Simulation summary

r2SCAN+rVV10 with independent particles and HSE06's gap, where absorption reaches 1 per μm predicts that KAuS2 [P4/mbm] (remark: by direct transitions alone, 0.61 eV above the indirect gap) has a photon energy at which absorption reaches 1 per μm of 2.59 eV.
a calculation of effective masses (r2SCAN on HSE06's structure, without spin-orbit coupling) predicts that Li2ZnSiS4 [I-4] has a mean hole mass in r2SCAN of 1.50 mₑ, a density-of-states mass of the electrons of 0.52 mₑ, an electron mass in the lightest direction of 0.49 mₑ, an electron mass in the heaviest direction of 0.58 mₑ, an electrons' distance to the next band at their edge of 0.47 eV and a density-of-states mass of the holes of 2.55 mₑ.